Calculated properties

Task: estimate the r2SCAN+rVV10 result for the band of the Mo-N stretch of N bonded to C and Mo (mixed with the C-N stretch of N bonded to C and Mo; rock of CH3 bonded to C; one mode per cell) at the reacting site after the step O-H* + Mo(NtBu)2(NMe2)2 → O-Mo(NtBu)2(NMe2)* + HNMe2 on α-cristobalite SiO2(101) with 4.9 single silanols per nm² (1.6 nm² cell) (remark: such values missed their lab check in r2SCAN+rVV10; the product may have lower forms).
Answer: ω_harm 1118 cm⁻¹